Simulation summary

With HSE06, we obtain for chalcopyrite AgAlSe2 (I-42d) (-0.5% biaxial strain in the (001) plane) a strain normal to the (001) plane of 0.702 %.
With PBEsol, we obtain for NdNi4Cu (Cmmm, #65) ((001) in-plane biaxial strain of +1.5%) a strain normal to the (001) plane of -0.967 %.
With PBEsol, we obtain for manganese mononitride (MnN) (I4/mmm, #139) ((001) in-plane biaxial strain of -1%) a strain normal to the (001) plane of 0.513 %.
Calculations on ZnV2O4 (I41/amd) (+2% biaxial strain in the (001) plane) with PBEsol yield a strain normal to the (001) plane of -2.450 %.